Simulation summary

With r2SCAN, we obtain for the (10-11) facet of Mo4N2H [P-3m1] a surface energy of 2.85 J/m2.

With r2SCAN+rVV10, we obtain for the (001) facet of Y2Ca2NaAsS4 [C2/m] a surface energy of 0.81 J/m2.

Calculations on the (10-12) facet of Ga2AuIr8Ta9Ge7 [P3m1] with r2SCAN (remark: may be polar) yield a surface energy of 2.30 J/m2.

Calculations on the (10-10) facet of V4SiC3 [P63/mmc] with r2SCAN yield a surface energy of 1.72 J/m2.

With r2SCAN, we obtain for the (210) facet of CuTaSi [Pnma] a surface energy of 2.02 J/m2.

With r2SCAN, we obtain for the (121) facet of SnBe2GeP4 [I-4] a surface energy of 1.11 J/m2.

Calculations on the (201) facet of Rb2As3 [Fddd] with r2SCAN yield a surface energy of 0.21 J/m2.

Calculations on the (010) facet of TiPtO4 [Cmmm] with r2SCAN+U yield a surface energy of 1.52 J/m2.

Calculations on the (101) facet of Si5As2 [C2/m] with r2SCAN yield a surface energy of 0.90 J/m2.

With r2SCAN+rVV10, we obtain for the (001) facet of SnONH [P21/m] a surface energy of 0.28 J/m2.

With r2SCAN+rVV10, we obtain for the (01-11) surface of Ge3SbTe2 [P-3m1] a surface energy of 0.44 J/m2.

Calculations on the (20-1) surface of TlHg2Cl5 [P21/m] with r2SCAN+rVV10 (remark: perhaps lowered by a distortion) yield a surface energy of 0.25 J/m2.

Calculations on the (11-2) surface of C14H24 [C2/m] with r2SCAN+rVV10 yield a surface energy of 0.07 J/m2.

Experimentally, Si3N4 (phase not stated) has a mean surface energy of 1.8 J/m² (clean powder). With r2SCAN+rVV10, we obtain for the (100) facet of cubic Si3N4 a surface energy of 2.99 J/m2.

Calculations on the (011) facet of Cu2SCl [Pmn21] with r2SCAN yield a surface energy of 0.29 J/m2.

Calculations on the (111) facet of NbMgB4 [Pmma] with r2SCAN yield a surface energy of 2.66 J/m2.

Calculations on the (11-20) facet of Be10O7N2 [P3m1] with r2SCAN yield a surface energy of 1.75 J/m2.

Calculations on the (105) facet of Sc5As4S [Immm] with r2SCAN yield a surface energy of 0.70 J/m2.

Calculations on the (001) facet of AlIn3LiAs3Se2 [Imm2] with r2SCAN+rVV10 yield a surface energy of 0.48 J/m2.

With r2SCAN, we obtain for the (01-15) facet of ScMgLiTeSe2 [R3m] a surface energy of 0.45 J/m2.

Calculations on the (100) surface of BaGd2O4 [Pnma] with r2SCAN yield a surface energy of 0.93 J/m2.

Calculations on the (010) surface of NbTeSe [Imm2] with PBEsol yield a surface energy of 0.03 J/m2.

With r2SCAN, we obtain for the (11-1) surface of two-layer pseudowollastonite (CaSiO3) [C2/c] a surface energy of 0.93 J/m2.

With r2SCAN, we obtain for the (101) facet of BiNa2SbSe4 [Cm] a surface energy of 0.28 J/m2.